Computed values

At the DFT (r2SCAN) level, an O vacancy with extra NH, near the a-Al2O3/a-InGaZnO4 interface (1.5 Å into the amorphous InGaZnO4 from interface 1) (remark: one site in one model; shallow levels aren't counted; the passivant doesn't stay bonded at the defect; includes a wider rearrangement of the stack) shows a stable charge with the Fermi level at the VBM of amorphous InGaZnO4 of 4 e and a stable charge with the Fermi level at the CBM of amorphous InGaZnO4 of 0.00 e.

According to HISS, V_O defect in the interface region of a-SiO2 on a-InGaZnO4 (3.1 Å into the amorphous InGaZnO4 from interface 2, at a site bonded to 1 Ga + 1 In + 1 Zn) (remark: one site in one model; shallow levels aren't counted; a lower structure may be missing) has a stable charge with the Fermi level at the VBM of amorphous InGaZnO4 of 2 e and a stable charge with the Fermi level at the CBM of amorphous InGaZnO4 of 0.00 e.